First-principles data

Task: estimate the r²SCAN ΔSCF on r²SCAN+rVV10 geometries result for a C atom (in C2HF3O2; bonded to 3 F and C) of reacted CF3COOH (turned into C3H4F3O2 (with CH3 from the slab, on Si)) on (101) surface of α-cristobalite SiO2 bearing 2.4 trimethylsiloxy and 2.4 OH groups per square nanometer (coverage 0.61 per nm²) (remark: its lab check passed, but had no case like this; one of several forms of this termination; other products may be lower).
Answer: C 1s core-electron binding energy (CEBE) from the adsorbate-free substrate's vacuum level on a scale anchored to one measured line 297.10 eV

Q: What does HSE06 ΔSCF on r²SCAN+rVV10 geometries give for a C atom (bonded to H, 2 C and Hf; one of 5 alike) of intact adsorbed HfCp(NMe2)3 on amorphous HfO2 with 6.7 OH per nm² (coverage 0.84 per nm²) (remark: its lab check passed, but had no case like this; one small patch, and a learned potential made the glass; at best metastable, as a reacted form is lower; a bond of the surface opens)?
A: The C 1s core-electron binding energy (CEBE) from the adsorbate-free substrate's vacuum level on a scale anchored to one measured line is 289.40 eV.

Task: estimate the r²SCAN ΔSCF on r²SCAN+rVV10 geometries result for a C atom (bonded to O and S, and to Ir of the surface) of intact adsorbed COS on Ir(111) slab with a p(2×2) array of O adatoms in threefold fcc positions (¼ monolayer) (coverage 0.98 per nm²) (remark: its lab check passed, but had no case like this; at best metastable, as a reacted form is lower).
Answer: Fermi-referenced C 1s XPS binding energy calibrated to a single measured peak 285.57 eV

Task: estimate the RPBE ΔSCF on r²SCAN+rVV10 geometries result for a C atom (bonded to 2 H and 2 C; C-C 1.52 Å) of intact adsorbed BuSH on Mo(110)-(2×1) with 0.5 ML of O in threefold hollow sites (coverage 0.89 per nm²) (remark: its lab check passed, but had no case like this; at best metastable, as a reacted form is lower; the hole is probably overscreened in this small cell).
Answer: Fermi-referenced C 1s XPS binding energy calibrated to a single measured peak 285.02 eV

Task: estimate the PBEsol ΔSCF on r²SCAN+rVV10 geometries result for a C atom (in C4H12NSi; bonded to N and 3 C) of the adsorbed product of the step O-H* + SiH2(NHtBu)2 → O-SiH2(NHtBu)* + tBuNH2 on hydroxyl-covered (0001) face of alpha-Al2O3 bearing 15.3 bridged OH groups per square nanometre (coverage 0.73 per nm²) (remark: its lab check passed, but had no case like this; the product may have lower forms).
Answer: C 1s core-electron binding energy (CEBE) from the adsorbate-free substrate's vacuum level on a scale anchored to one measured line 290.76 eV

Task: estimate the PBEsol ΔSCF on r²SCAN+rVV10 geometries result for a C atom (in C2H5Zn; bonded to 3 H and C) of the adsorbed product of the step ZnEt2 → ZnEt* + Et* on bare Ru(0001) (coverage 0.99 per nm²) (remark: its lab check passed, but had no case like this; the product may have lower forms; a charge-transfer final state, so the main line may lie higher).
Answer: Fermi-referenced C 1s XPS binding energy calibrated to a single measured peak 284.10 eV

Task: estimate the HSE06 ΔSCF on r²SCAN+rVV10 geometries result for a C atom (in C12H30HfN3; bonded to 3 H and C; one of 6 alike) of the adsorbed product of the step Si-H* + Hf(NEt2)4 → Si-Hf(NEt2)3* + HNEt2 on Si(100)-(2×1), with one H on each dimer atom (coverage 0.85 per nm²) (remark: its lab check passed, but had no case like this; the product may have lower forms).
Answer: C 1s core-electron binding energy (CEBE) from the adsorbate-free substrate's vacuum level on a scale anchored to one measured line 289.87 eV